Calculated properties

| compound | symmetry | system | functional | remark | result |
|---|---|---|---|---|---|
| aminated monoclinic HfO2(001) covered with bridging NH2 (3.8 per nm²) and bridging OH (3.8 per nm²) | - | band of the O-H stretch of hydrogen-bonded OH bonded to two Hf (one mode per cell) at the reacting site before the step N-H* + SiMe3(NMe2) → N-SiMe3* + HNMe2, 1.1 nm² cell | rev-vdW-DF2 | such values missed their lab check in r2SCAN+rVV10 | harmonic wavenumber 2908 cm-1 |
| bare (0001) face of beta-Si3N4 | - | surface N atom (bonded to 2 Si, and to W of the adsorbate; 0.2 Å below the adsorbate-free surface's top heavy atom; one of 3 alike) beside intact adsorbed W(NtBu)2(NMe2)2, coverage 0.67 per nm² | r²SCAN on r²SCAN+rVV10 geometries | the surface is metastable, as it has a lower form; partly dissociated, with a bond stretched by over 18% | Bader charge of N (ground state) -2.11 e; Bader charge of N (with the core hole, counting its charge) -1.63 e; range of the initial-state N 1s shifts over the like atoms (highest less lowest) 0.27 eV |
| uncovered (0001) face of ruthenium | - | band of the O-C stretch of CH3 bonded to O (one mode per cell) at the reacting site before the step OMe* → H2C=O* + H* (earlier: OMe is adsorbed alone), 1.0 nm² cell | r²SCAN+rVV10 | such values missed their lab check in r2SCAN+rVV10 | harmonic wavenumber 1006 cm-1; harmonic wavenumber with D in place of H 990 cm-1 |
| SiO2/Si(110) interface | - | Si atom (bonded to 3 O at 1.61 to 1.63 Å and 1 Si at 2.32 Å; bonded to the added O; 1.3 Å into the amorphous SiO2 from the interface) at a Si dangling bond (backed by two O and one Si) with added OH (charge 0; 1.6 Å into the amorphous SiO2 from the interface) in a stack | PBEsol ΔSCF on HSE06 geometries | atoms' shifts narrowly missed their lab check; one small model of the interface; the frozen core made Si's shifts 12% too large in test molecules | core-level Si 2p binding-energy shift (relative to the same atom without the defect) 0.37 eV; initial-state part of the Si 2p shift (relative to the same atom without the defect) 0.23 eV; final-state (screening) part of the Si 2p shift (relative to the same atom without the defect) 0.14 eV |
| van der Waals bilayer of MoSSe in AbA BcB registry with the S sides of its two S-Mo-Se layers facing each other | - | at -2% biaxial strain, sites lettered from the bottom, anions in capitals | optB86b-vdW | not checked against measurements; sensitive to the choice of valence shells | interlayer spacing between the facing atomic planes 3.025 Å |
| gaseous PMe2(OiPr) | - | name: isopropoxydimethylphosphine | binary-encounter-Bethe (BEB) theory on G0W0 levels//ωB97X-D3(BJ) | not checked against measurements | total electron-impact ionization cross section at 10 eV 0.280 Å²; total electron-impact ionization cross section at 12 eV 0.901 Å²; total electron-impact ionization cross section at 15 eV 2.74 Å²; total electron-impact ionization cross section at 20 eV 7.41 Å²; total electron-impact ionization cross section at 30 eV 14.2 Å²; total electron-impact ionization cross section at 50 eV 19.6 Å² |
| WZ AlN(0001) between (0001)-oriented ruthenium plates with no voltage across them | - | 8 cation planes thick, hcp Ru strained to fit the film, abrupt single-domain model, with 1/3 H added for each outermost cation at its top interface, at the top electrode | TASK on r²SCAN+rVV10 geometries | the same calculation in r2SCAN+rVV10 missed its lab check; sensitive to the k-mesh; includes any change in the interface's bonding | change in the electron barrier on polarization switching (pointing away from the electrode minus toward it) 0.03 eV |
| HfZrO4 | Cmmm | Ba on Hf's site | DD-RSH-CAM | this charge state isn't settled | distance from the Ba atom to its nearest neighbour, O (charge +2) 2.36 Å; displacement of the Ba atom from the lattice site (charge +2) 0.60 Å; distance from the Ba atom to its nearest neighbour, O (charge +1) 2.38 Å; displacement of the Ba atom from the lattice site (charge +1) 0.98 Å; distance from the Ba atom to its nearest neighbour, O (charge -1) 2.39 Å; displacement of the Ba atom from the lattice site (charge -1) 0.44 Å |
| wurtzite gallium(III) nitride | - | complex of Be at the Ga position and S at the N position (Be_Ga–S_N), charge 0, Cs symmetry | HSE06 at r²SCAN's lattice | - | mean distance from Be to 3 N neighbours (for the defect's Be) 1.761 Å |
| V_N–O complex near the Al2O3/GaN(0001) interface | - | 6.2 Å into the GaN from interface 2, the N face, (000-1), of GaN against Al2O3 | DFT-HSE06 | one site in one model; not checked against measurements | passivation reaction energy (negative if exothermic) exchanging atoms with O2 molecules (Fermi level at mid-gap of GaN) -5.16 eV; passivation reaction energy (negative if exothermic) from H2O, releasing H2 (Fermi level at mid-gap of GaN) -2.55 eV |
| RP-structured Ba5Zr4O13 | - | stress-free, space group Ccce | r²SCAN+rVV10 | not checked against measurements; its symmetry isn't settled | effective coordination number of Zr 6; largest displacement of Zr from its ideal site 0.05 Å; largest displacement of O from its ideal site 0.05 Å |
| Sb_3/1T-PtSe2 (monolayer) | - | lowest form found, unreacted with the surface | DFT-PBEsol | the same calculation in r2SCAN+rVV10 missed its lab check | binding energy per atom against free atoms (positive if bound) 2.37 eV |
| C_i point defect near the interface of a-Al2O3 on a-InGaZn4O7 | - | 0.1 Å into the amorphous Al2O3 from interface 2, bonded to 2 O + 1 Zn at charge +3, bonded to 1 Ga + 1 O + 1 Zn at charge 0 | DFT-HSE06 | one site in one model | net spin moment (charge state +1) 1 μB; length of the C atom's shortest bond, to O (charge state +1) 1.169 Å; intrinsic atomic orbital (IAO) charge of the C atom (charge state +1) -0.09 e; largest Hirshfeld spin of one atom, on C (charge state +1) 0.32 μB |
| dimerized Si(100) (2×1) fully covered by NH2/H pairs, one per dimer, with the NH2 groups in line along one side of the row | - | surface Si atom (bonded to 3 Si, and to Ru of the adsorbate; 4.4 Å below the adsorbate-free surface's top heavy atom) beside reacted RuO4 (split into ORu (on Si) and 3 × O (on Si)), coverage 0.85 per nm² | r²SCAN ΔSCF on r²SCAN+rVV10 geometries | its lab check passed, but had no case like this; other products may be lower | core-level Si 2p3/2 binding energy (from the vacuum level of the adsorbate-free surface, calibrated to one measured line) 103.29 eV; core-level Si 2p3/2 binding-energy shift (relative to the substrate's own line) 0.04 eV; initial-state part of the Si 2p3/2 shift (relative to the substrate's own line) 0.12 eV; final-state (screening) part of the Si 2p3/2 shift (relative to the substrate's own line) -0.08 eV |
| the reaction CCCH2CH2CH(O)CO* → CCCH2CH2CH(C)O* + O* on Ir(100) | - | - | harmonic transition-state theory on r²SCAN+rVV10//rev-vdW-DF2 | the same calculation in rev-vdW-DF2 missed its lab check on barriers | log10 of the forward rate constant in s⁻¹ (200 °C) -0.8; log10 of the forward rate constant in s⁻¹ (300 °C) 1.5; log10 of the forward rate constant in s⁻¹ (400 °C) 3.1; log10 of the backward rate constant in s⁻¹ (300 °C, per site at unit coverages) 1.9 |
| Mo-doped rutile GeO2 (P42/mnm) with 6.25% of the Ge sites substituted (2.2×10²¹ cm⁻³) | - | periodic array of neutral dopants, at the undoped r2SCAN lattice, no spin-orbit coupling | HSE06 on r²SCAN geometries | not checked against measurements | calculated mean energy of the lowest majority-spin impurity band in the gap (above the valence band edge) 1.01 eV; calculated bottom of the lowest majority-spin impurity band in the gap (above the valence band edge) 0.89 eV; calculated top of the lowest majority-spin impurity band in the gap (above the valence band edge) 1.08 eV; filling of the lowest majority-spin impurity band in the gap 100 %; share on Mo of the lowest majority-spin impurity band in the gap 78 %; share on Mo's neighbors of the lowest majority-spin impurity band in the gap 8 % |
| atomic H adsorbed on Si-terminated NiSi2(111) precovered with 9.5 Cl per nm² | - | 1.15 nm² cell | RPBE//rev-vdW-DF2 | the same calculation in rev-vdW-DF2 missed its lab check on clean surfaces; the surface itself rearranges | formation energy (against H2(g)) 0.04 eV; change in adsorption energy from the clean surface (positive if weaker) 0.26 eV |
| amorphous In-Ga oxide (In:Ga = 1:1) | - | O atom (bonded to 1 In and 2 Ga at 1.83 to 2.16 Å), defect-free, quenched sample 8 | r²SCAN with semicore states | such values missed their lab check; a learned potential made the glass | quadrupole coupling C_Q of ¹⁷O 5.20 MHz |
| Si2H6* → SiH3SiH2* + H* step on Si-terminated NbSi2(10-12) at a CH3 precoverage of 7.8 nm⁻² | - | 1.53 nm² cell | harmonic transition-state theory on rev-vdW-DF2 | this method missed its lab check on clean surfaces' barriers; the surface itself rearranges; the layer rearranges into a higher form than its reference, and a lower one may exist; may include a further rebuilding of the surface; any barrier to entering the layer is left out; only an estimate, as no saddle converged | log10 of the reaction probability per collision from the gas (300 °C, if the layer doesn't block it) -3.7 |
| amorphous La2Si2O7 | - | reaction Si-O + HBr → Si-Br + H-O of one molecule with one Si-O bond, at one 1.66 Å bond picked for a low transition state, with the attacked Si bonded to 4 O, and the leaving O to 2 Si at an angle of 123° to the bond | r²SCAN on r²SCAN+rVV10 geometries | not checked against measurements; a learned potential made the glass; other bonds change too; the search is unsure in glasses with a metal; the molecule is no longer intact at the start | energy of the molecule beside the bond before it reacts (relative to the free gas and the empty glass) 1.22 eV |
| the reaction Pt(CH3)2(CO)2* → Pt(CH3)2(CO)* + CO* on Si-terminated PtSi(011) (axes b < a < c) precovered with 3.8 CH3 per nm² | - | 1.58 nm² cell | optB88-vdW//rev-vdW-DF2 | the same calculation in rev-vdW-DF2 missed its lab check on clean surfaces' barriers | activation barrier from the adsorbed reactant 0.20 eV; energy of the transition state relative to the gas-phase reactant -1.19 eV; energy of the transition state less that on the clean surface, both relative to the gas -0.36 eV |
| initially bare GaAs(110), then modified (added Cl: 8.9 per nm²) | - | recoil ejection of GaCl3 from the surface, kick along the outward normal to the group GaCl3 as a whole, which has 1 Ga-Cl bond to the surface and whose Ga lies 1.78 Å below the highest atom, 1.35 nm² cell at 0 K | RPBE on r²SCAN geometries | not checked against measurements | frozen-atom removal energy (to take neutral GaCl3 far away with every atom frozen) 0.29 eV |
| ceria (cerium(IV) oxide) | Fm-3m | Co interstitial (Co_i) | DFT-r2SCAN | a lower state may be missing | unpaired electrons (charge +4) 1; unpaired electrons (charge +2) 3; unpaired electrons (charge +1) 2; local moment on the Co atom (charge +4, in its PAW sphere) 0.79 μB; local moment on the Co atom (charge +2, in its PAW sphere) 2.51 μB; local moment on the Co atom (charge +1, in its PAW sphere) 2.16 μB |
| α-cristobalite SiO2(101) slab bearing 4.9 single silanols (≡Si-OH) per square nanometer of surface | - | band of the O-H stretch of weakly hydrogen-bonded OH bonded to Si (the lower in wavenumber of 2 such; one mode per cell) at the reacting site after the step O-MoOCl3* + H2O → O-MoOCl2(OH)* + HCl (earlier: MoOCl4 binds at O-H and loses Cl as HCl), 1.6 nm² cell | r²SCAN+rVV10 | not checked against measurements; the product may have lower forms | infrared intensity (per cell, field normal to the surface) 130 km/mol |